Computed values

Task: estimate the r²SCAN result for BaSrSH2 (C2/m, #12).
Answer: mean bond length at the Ba site for 4-fold coordination 2.714 angstrom and mean bond length at the Sr site for 4-fold coordination 2.614 angstrom

Q: What does HSE give for ordered Ba2.5Sr0.5TaN3 (Amm2, #38)?
A: The mean bond length at the Ba site for 4-fold coordination is 2.869 angstrom.

Task: estimate the HSE result for Ba2SrZn3O6 (C2, #5).
Answer: mean bond length at the Ba site for 4-fold coordination 2.655 angstrom and mean bond length at the Sr site for 4-fold coordination 2.512 angstrom